Calculated properties

When the reaction C3H4F3S* → C3H4F3* + S* at a full inhibitor layer of CF3C2H4SH (bound by CF3C2H4SH → C3H4SF3* + ½ H2; 6.1 per nm²) on clean (110) facet of W (slab cell with a surface area of 1.48 nm²) is calculated with transition-state theory on rev-vdW-DF2//r²SCAN+rVV10 (remark: r2SCAN+rVV10 missed its lab check on layers' densities and losses; the loss may only thin the layer; the product can fall back, so it assumes a further step that takes 1 s; the products may lie far above their lowest places; the top and products are at different molecules of the layer; with estimated vibrations), the base-10 logarithm of the per-site net rate in s⁻¹ at 150 °C, assuming no competing reactions is 5.5, the base-10 logarithm of the per-site net rate in s⁻¹ at 250 °C, assuming no competing reactions is 4.4, the base-10 logarithm of the per-site net rate in s⁻¹ at 350 °C, assuming no competing reactions is 3.6 and the base-10 logarithm of the per-site net rate in s⁻¹ at 450 °C, assuming no competing reactions is 3.0.